Calculated properties

unpassivated (110) face of rutile-structured GeO2, ordered monolayer of the thiol C10H5F17S (R-SH → RS* + H*, R = 1H,1H,2H,2H-perfluorodecyl, H* on a surface anion), 2.8 molecules per nm², 1 per cell | optB88-vdW on rev-vdW-DF2 geometries (remark: this kind of calculation missed its lab check; sensitive to the slab's thickness; such changes were mostly too negative) | change in work function on coating (the step in the vacuum level, with no band bending) -0.74 eV
YF3(010) with one added YF3 unit, reaction Y* + 3 F* + 3 SiCl4(g) → YCl3(g) + 3 SiFCl3(g) at the added Y atom (originally bonded to 6 F), 1.66 nm² cell | HSE06-D3(BJ)//r2SCAN+rVV10 (remark: r2SCAN+rVV10 missed its lab check on which materials etch) | overall reaction energy per atom removed 1.97 eV
cadmium telluride in F-43m, in shear on (001) along [100], other stresses relaxed | r2SCAN | distance between the Cd-Te neighbours that the load stretches most (at 17.5% shear strain) 2.890 Å | distance between the Cd-Te neighbours that the load stretches most (at 21% shear strain) 2.905 Å | distance between the Cd-Te neighbours that the load stretches most (at 24.5% shear strain) 2.920 Å | distance between the Cd-Te neighbours that the load stretches most (at 25.8% shear strain) 2.925 Å | distance between the Cd-Te neighbours that the load stretches most (at 26.5% shear strain) 2.924 Å | distance between the Cd-Te neighbours that the load stretches most (at 26.9% shear strain) 2.924 Å
the reaction Ir(CH2CHCH2)2* + O* → Ir(CH2CHCH2)(CH2CCH2)* + OH* on Ir(111) | rev-vdW-DF2 (remark: this method missed its lab check) | activation barrier from the separately adsorbed reactants 1.17 eV
hafnon (hafnium silicate), Pt hopping between interstitial positions, path: the lowest for long-range travel along one line, charge +2 | r2SCAN (remark: not checked against measurements) | migration barrier 1.12 eV | migration volume (positive if pressure raises the barrier) 0.3 Å³ | slope of the migration barrier with tensile biaxial strain in the (001) plane -43 meV/% | slope of the migration barrier with tensile strain under uniaxial stress along [100] -21 meV/%
antipolar orthorhombic (Pbca) HfO2 with Mg on 6.25% of the cation sites and Ta on 12.5% of the cation sites, stress-free, one quasi-random Hf26Ta4Mg2O64 cell | r2SCAN (remark: not checked against measurements) | energy relative to the polar Pca21 phase -8.6 meV per formula unit
clean wz-ZnO(10-10) surface, surface Zn atom (bonded to 3 O, and to O of the adsorbate; level with the adsorbate-free surface's top heavy atom; one of 2 alike) beside reacted hexafluoroacetylacetone (enol) (split into C5HF6O2 (on Zn) and H (on O)), coverage 0.75 per nm² | r2SCAN+rVV10 (remark: other products may be lower) | shortest bond length Zn-O 1.89 Å | longest bond length Zn-O 1.99 Å | bond length Zn-O (to the adsorbate) 2.05 Å
zinc-blende BP in F-43m, interstitial C, neutral, 1e20 defects/cm³ | PBEsol (partly with r2SCAN force constants) + T-matrix and Boltzmann transport (remark: the same calculation in r2SCAN missed its lab check; from a small supercell, whose images affect the defect strongly; the force constants are rough) | mean phonon-defect scattering rate (1.5 THz) 1.5 ns⁻¹ | mean phonon-defect scattering rate (2 THz) 6.4 ns⁻¹ | mean phonon-defect scattering rate (3 THz) 110 ns⁻¹ | mean phonon-defect scattering rate (4 THz) 290 ns⁻¹ | mean phonon-defect scattering rate (6 THz) 150 ns⁻¹ | mean phonon-defect scattering rate (8 THz) 110 ns⁻¹